According to rev-vdW-DF2, the reaction Ru(chd)* + O* → Ru* + cyclo[CH(O)CH2CH2CHCHCH]* on Ru(0001) (chd: 1,3-cyclohexadiene) has a breaking Ru-C bond distance at the TS of 3.98 angstrom, a C–O distance in the transition state, forming bond of 1.93 angstrom, a transition-state imaginary-mode wavenumber with immobile slab atoms, sign dropped of 358 cm-1, a q_Bader(ads) at the TS of -0.94 e and a ZPVE correction to the forward barrier height of -0.12 eV.